Computed values

| compound | space group | system | theory | remark | surface energy [J/m²] |
|---|---|---|---|---|---|
| PtNiSi | F-43m | (110) surface, 7.7 Å film | MACE-MPA-0 (machine-learned potential) | - | 1.47 |
| GeSn2N4(010) | P21/m | film 6.6 angstroms in thickness | vdW-DF-cx | doubtful: it includes the strain energy of another functional's geometry | 1.64 |
| tungsten rhenium cobalt phosphide (WReCo2P2) | Pmn21 | (100) face, film 5.7 angstroms in thickness | PBE | - | 2.31 |
| Al2NP(11-20) | P3m1 | film 5.2 angstroms in thickness | PBE | - | 0.68 |
| Na3BiO4 | I-42m | (100) surface, 7.9 Å film | LDA | doubtful: it includes the strain energy of another functional's geometry | 0.90 |
| tetragonal yttrium phosphate(110) | - | film 12.2 angstroms in thickness | LDA | doubtful: it includes the strain energy of another functional's geometry | 1.17 |
| YLiSi | P-62m | (10-10) surface, 12.0 Å film | optB88-vdW | - | 1.46 |
| Sn2GeSeTe2(11-20) | P3m1 | film 8.5 angstroms in thickness | LDA | doubtful: it includes the strain energy of another functional's geometry | 0.47 |
| titanium niobium germanide (TiNbGe4) | Amm2 | (010) face, film 9.3 angstroms in thickness | PBE | - | 1.28 |
| NaCl-type lithium hydride(110) | - | film 14.1 angstroms in thickness | PBEsol | - | 0.80 |
| GeSc2Se2Te2(100) | Imm2 | film 11.2 angstroms in thickness | PBE | doubtful: it includes the strain energy of another functional's geometry | 0.11 |
| yttrium aluminum silicide (YAlSi) | Cmcm | (110) face, film 11.2 angstroms in thickness | LDA | doubtful: it includes the strain energy of another functional's geometry | 1.71 |
| intermetallic Pd3Fe(100) | Pmmn | film 4.4 angstroms in thickness | MEAM (force field) | - | 1.68 |
| tungsten molybdenum silicide (WMoSi4) | C2/m | (100) face, film 7.8 angstroms in thickness | PBEsol | - | 2.67 |
| γ-TiCu | P4/nmm | (100) surface, 10.9 Å film | PBEsol | doubtful: it includes the strain energy of another functional's geometry | 2.28 |
| AlCu2N2I(100) | I-4m2 | film 5.7 angstroms in thickness | PET-OMAD-S (machine-learned potential) | - | 0.77 |
| scandium gallium nitride (Sc2GaN3) | P-3m1 | (10-10) face, film 8.1 angstroms in thickness | PBE | doubtful: it includes the strain energy of another functional's geometry | 2.67 |
| lanthanum yttrium lutetium oxide (La2YLuO6) | Cm | (010) face, film 3.8 angstroms in thickness | MACE-MPA-0 (machine-learned potential) | - | 0.89 |
| intermetallic Au2CuSn3(11-20) | R-3c | film 3.7 angstroms in thickness | PBE | doubtful: it includes the strain energy of another functional's geometry | 0.64 |
| rutile HfO2 | P42/mnm | (100) surface, 12.1 Å film | r2SCAN | doubtful: it includes the strain energy of another functional's geometry | 1.51 |
| NaHfGa8 | C2/m | (010) surface, 6.7 Å film | PBE | doubtful: it includes the strain energy of another functional's geometry | 0.51 |
| strontium palladium arsenide (SrPd2As2) | I4/mmm | (100) face, film 8.7 angstroms in thickness | PBEsol | - | 0.88 |
| strontium iron oxide (Sr2FeO4) | I4/mmm | (001) face, film 18.7 angstroms in thickness | PBE | - | 0.49 |
| hafnium titanium carbide (HfTiC) | Cmmm | (100) face, film 3.5 angstroms in thickness | PBE | - | 2.20 |